Calculated properties

- aqueous [Co(C2H4NO2)(H2O)4]⁺, octahedral, quartet, ligand bound by 1 O on N and 1 carbonyl O, protonated at amide N; ligand, in any protonation state: acetohydroxamate: B3LYP-D4/C-PCM with 12 explicit outer waters mean bond length from Co to the ligand's O on N 2.046 Å, mean bond length from Co to the ligand's carbonyl O 2.128 Å, mean Co–O(water) bond distance 2.149 angstrom, number of H-bonds donated by the solute to the outer waters 9, number of hydrogen bonds accepted from outer-sphere water molecules 5